Computed values

When the reaction of adsorbed cyclo[CCCH2CH2CCHCH2CH] with adsorbed O to adsorbed cyclo[CCCH2CH2CCCH2CH] and OH on Rh(211) is calculated with r2SCAN+rVV10//rev-vdW-DF2 (remark: the same calculation in rev-vdW-DF2 missed its lab check; the slab's lower magnetic state isn't used), the E_a relative to separately adsorbed reactants is 1.35 eV.
We ran RPBE//rev-vdW-DF2 on the surface reaction CH3* + O* ⟶ CH2* + OH* on the Mo(111) slab and found that its E_a relative to separately adsorbed reactants is 0.98 eV.